Simulation summary

| formula | space group | system | theory | formation energy of a 5 nm particle, from slabs that a learned potential relaxed and DFT didn't [eV per atom] |
|---|---|---|---|---|
| Ti<sub>2</sub>Zn<sub>2</sub>In intermetallic | Cmmm, #65 | face: (0 1 0) | r2SCAN+rVV10, with faces that a learned potential relaxed and DFT didn't | -0.032 |
| Ca<sub>2</sub>Cu<sub>2</sub>Sn<sub>3</sub> intermetallic | Cmcm, #63 | face: (0 1 1) | r2SCAN+rVV10, with faces that a learned potential relaxed and DFT didn't | -0.281 |
| Ga<sub>2</sub>GeTe | I-42d, #122 | - | r2SCAN+rVV10, with faces that a learned potential relaxed and DFT didn't | -0.064 |
| Er4SiSe3 | I4/mmm | face: (0 0 1) | r2SCAN+rVV10, with faces that a learned potential relaxed and DFT didn't | -1.639 |
| ScZr<sub>2</sub>Bi intermetallic | Cmcm, #63 | - | r2SCAN, with faces that a learned potential relaxed and DFT didn't | -0.196 |
| BaLa2O4 | Fd-3m | - | r2SCAN+rVV10, with faces that a learned potential relaxed and DFT didn't | -3.284 |
| Sr5In2Bi6 | Pbam | face: (0 1 0) | r2SCAN+rVV10, with faces that a learned potential relaxed and DFT didn't | -0.700 |
| Ba<sub>3</sub>Al<sub>3</sub>N<sub>5</sub> (barium aluminum nitride) | P-1, #2 | - | r2SCAN, with faces that a learned potential relaxed and DFT didn't | -1.043 |